Calculated properties

Within GGA-PBE, Co3 Fe1 (space group Cmmm) is found to have an electronic density of states near the Fermi level (within about 0.2 eV) of 0.986 states/eV per atom, a Fermi velocity averaged over the Fermi surface of 3.103 10⁵ m/s, a spin polarization around the Fermi energy of -66.01 % and a maximum local spin moment of 2.487 μB.
Within GGA-PBEsol, In2PSb (space group P3m1) is found to have a minimum optical phonon frequency ω_min at the Γ point (imaginary modes negative) of 23.91 cm⁻¹.
Within GGA-PBEsol, Cu1 Sn4 (space group Ccce) (-3% biaxial strain in the (010) plane) is found to have an electronic density of states near the Fermi level (within about 0.2 eV) of 0.438 states/eV per atom.
Ba2 Sb1 (space group I4/mmm) was studied in vdW-DF2, where its electronic density of states near the Fermi level (within about 0.2 eV) equals 0.499 states/eV per atom.
Within GGA-PBE, Co4 Nb1 Ta1 (space group P-3m1) is found to have an a-axis lattice constant of 4.774 angstrom and a c-axis length of 7.739 angstrom.
Within HSE06@PBE, HfZr2O6 (space group Immm) is found to have a computed smallest direct gap of 5.571 eV.
Within r²SCAN, Si8 Ti3 Zr1 (space group Amm2) (+0.75% uniaxial strain along [100]) is found to have an a-axis lattice constant of 7.230 angstrom, a unit-cell parameter b of 3.567 angstrom, a c-axis length of 13.87 angstrom, a density of 4.267 g/cm3, a mean NN distance of 2.509 angstrom and a smallest first-neighbour distance of silicon of 2.362 angstrom.
Within PET-MAD-S 1.6 (machine-learned potential), N4 Nb2 Ta1 Zr1 (space group P3m1) is found to have a compression modulus of 246 GPa.